r2SCAN+U predicts that trigonal nickel palladium vanadium oxide (NiPdV2O8) (P-3m1, trigonal) has an elastic constant (C11) of 209 GPa, an elastic constant (C12) of 128 GPa, an elastic constant (C13) of 71.6 GPa, an elastic constant (C33) of 153 GPa, an elastic constant (C44) of 34.8 GPa and an elastic constant (C14) of -0.8 GPa.